pristine Mo(110), Cl atom (bonded to 3 Mo of the surface) of reacted AlMe2Cl (split into C2H6Al (on Mo) and Cl (on Mo)), coverage 0.89 per nm² by PBEsol ΔSCF on r2SCAN+rVV10 geometries (remark: its lab check passed, but had no case like this; other products may be lower) => Cl 2p3/2 BE (vs. E<sub>F</sub>, one-point calibration to experiment) 199.50 eV
pristine (0001) facet of β-phase Si<sub>3</sub>N<sub>4</sub>, Cl atom (bonded to H, and to Si of the surface) of intact adsorbed HCl, coverage 0.67 per nm² by r2SCAN ΔSCF on r2SCAN+rVV10 geometries (remark: its lab check passed, but had no case like this; the surface is metastable, as it has a lower form; at best metastable, as a reacted form is lower) => BE(Cl 2p3/2) relative to E<sub>vac</sub> of the surface prior to adsorption (single-line experimental calibration) 207.74 eV
α-cristobalite SiO<sub>2</sub>(101) surface with 4.9 single silanol groups per nm², Cl atom (in C3H7Cl2Si; bonded to Si; accepting an H bond from O; one of 2 alike) of the adsorbed product of the step O-H* + Si(nPr)Cl3 → O-Si(nPr)Cl2* + HCl, coverage 0.61 per nm² by HSE06 ΔSCF on r2SCAN+rVV10 geometries (remark: its lab check passed, but had no case like this; the product may have lower forms) => BE(Cl 2p3/2) relative to E<sub>vac</sub> of the surface prior to adsorption (single-line experimental calibration) 205.76 eV
pristine Rh(111), Cl atom (in AlCl2; bonded to Al, and to Rh of the surface) of reacted AlCl3 (split into AlCl2 (on Rh) and Cl (on Rh)), coverage 1.01 per nm² by r2SCAN ΔSCF on r2SCAN+rVV10 geometries (remark: its lab check passed, but had no case like this; other products may be lower) => Cl 2p3/2 BE (vs. E<sub>F</sub>, one-point calibration to experiment) 198.55 eV
O(2×2)/Ru(0001) surface with hcp-site O at 1/4 ML coverage, Cl atom (bonded to 3 Ru of the surface; one of 2 alike) of reacted PCl3 (split into ClP (on O and Ru) and 2 × Cl (on Ru)), coverage 0.99 per nm² by PBEsol ΔSCF on r2SCAN+rVV10 geometries (remark: its lab check passed, but had no case like this; other products may be lower) => Cl 2p3/2 BE (vs. E<sub>F</sub>, one-point calibration to experiment) 198.58 eV
bare amorphous InGaZnO4, Cl atom (bonded to Ga of the surface) of reacted SiCl4 (split into Cl3Si (on O and Zn) and Cl (on Ga)), coverage 0.86 per nm² by PBEsol ΔSCF on r2SCAN+rVV10 geometries (remark: its lab check passed, but had no case like this; one small patch, and a learned potential made the glass; other products may be lower) => BE(Cl 2p3/2) relative to E<sub>vac</sub> of the surface prior to adsorption (single-line experimental calibration) 204.62 eV
adsorbate-free Si(100) with buckled Si-Si dimers in a p(2×2) arrangement, Cl atom (bonded to Zr, and to Si of the surface; one of 2 alike) of intact adsorbed ZrCl4, coverage 0.85 per nm² by r2SCAN ΔSCF on r2SCAN+rVV10 geometries (remark: its lab check passed, but had no case like this; partly dissociated, with a bond stretched by over 18%; at best metastable, as a reacted form is lower) => BE(Cl 2p3/2) relative to E<sub>vac</sub> of the surface prior to adsorption (single-line experimental calibration) 204.78 eV
pristine Ir(111), Cl atom (bonded to Mo, and to Ir of the surface; Cl-Mo 2.41 Å, Cl-surface Ir 2.39 Å; one of 2 alike) of intact adsorbed MoCl5, coverage 0.98 per nm² by RPBE ΔSCF on r2SCAN+rVV10 geometries (remark: its lab check passed, but had no case like this; may be in another magnetic state) => Cl 2p3/2 BE (vs. E<sub>F</sub>, one-point calibration to experiment) 198.33 eV
bare, unpassivated NiSi(010) (space group No. 62, Pnma setting, b shortest), Cl atom (bonded to Si, and to Ni of the surface; one of 2 alike) of intact adsorbed SiCl4, coverage 0.89 per nm² by PBEsol ΔSCF on r2SCAN+rVV10 geometries (remark: its lab check passed, but had no case like this; the thin slab distorts; the surface is metastable, as it has a lower form; at best metastable, as a reacted form is lower) => Cl 2p3/2 BE (vs. E<sub>F</sub>, one-point calibration to experiment) 198.50 eV
hydroxylated m-ZrO<sub>2</sub>(-111) at a bridging OH coverage of 4.5 nm⁻², Cl atom (bonded to Zr of the surface; accepting an H bond from O; one of 2 alike) of reacted SiH2Cl2 (split into SiH2 (on O) and 2 × Cl (on Zr)), coverage 0.75 per nm² by HSE06 ΔSCF on r2SCAN+rVV10 geometries (remark: its lab check passed, but had no case like this; other products may be lower) => BE(Cl 2p3/2) relative to E<sub>vac</sub> of the surface prior to adsorption (single-line experimental calibration) 202.24 eV
bare Co(0001), Cl atom (bonded to Mo, and to 2 Co of the surface; one of 2 alike) of intact adsorbed MoCl5, coverage 1.19 per nm² by r2SCAN ΔSCF on r2SCAN+rVV10 geometries (remark: its lab check passed, but had no case like this; at best metastable, as a reacted form is lower) => Cl 2p3/2 BE (vs. E<sub>F</sub>, one-point calibration to experiment) 198.86 eV
bare RuAl(110), Cl atom (in Cl3Hf; bonded to Hf; Cl-Hf 2.38 Å) of reacted HfCl4 (split into Cl3Hf (on Al and Ru) and Cl (on Al and Ru)), coverage 1.00 per nm² by PBEsol ΔSCF on r2SCAN+rVV10 geometries (remark: its lab check passed, but had no case like this; other products may be lower) => Cl 2p3/2 BE (vs. E<sub>F</sub>, one-point calibration to experiment) 198.67 eV
bare (0001) surface of α-Al<sub>2</sub>O<sub>3</sub>, Cl atom (bonded to Si, and to Al of the surface; one of 2 alike) of intact adsorbed Si2Cl6, coverage 0.73 per nm² by r2SCAN ΔSCF on r2SCAN+rVV10 geometries (remark: its lab check passed, but had no case like this; at best metastable, as a reacted form is lower) => BE(Cl 2p3/2) relative to E<sub>vac</sub> of the surface prior to adsorption (single-line experimental calibration) 206.62 eV
hydroxylated (-111) surface of monoclinic HfO<sub>2</sub> with 2.3 terminal and 2.3 bridging OH groups per nm², Cl atom (in Cl2Hf; bonded to Hf, and to Hf of the surface) of the adsorbed product of the step O-H* + O-HfCl3* → (O)2HfCl2* + HCl (earlier: HfCl4 binds at O-H and loses Cl as HCl), coverage 0.76 per nm² by HSE06 ΔSCF on r2SCAN+rVV10 geometries (remark: its lab check passed, but had no case like this; the product may have lower forms) => BE(Cl 2p3/2) relative to E<sub>vac</sub> of the surface prior to adsorption (single-line experimental calibration) 204.68 eV
pristine W(110), Cl atom (bonded to Mo, and to 3 W of the surface; one of 2 alike) of intact adsorbed MoCl5, coverage 0.88 per nm² by r2SCAN ΔSCF on r2SCAN+rVV10 geometries (remark: its lab check passed, but had no case like this; may be in another magnetic state; at best metastable, as a reacted form is lower) => Cl 2p3/2 BE (vs. E<sub>F</sub>, one-point calibration to experiment) 199.51 eV
GaN(0001) slab with three Cl adatoms per four first-layer Ga atoms, surface Cl atom (bonded to Ga; 0.2 Å below the surface's top heavy atom; one of 3 alike) by PBEsol ΔSCF on r2SCAN+rVV10 geometries (remark: its lab check passed, but had no case like this; the slab has an unscreened polarization field) => Cl 2p3/2 core-electron binding energy (CEBE) relative to vacuum after calibration to a single measured line 204.76 eV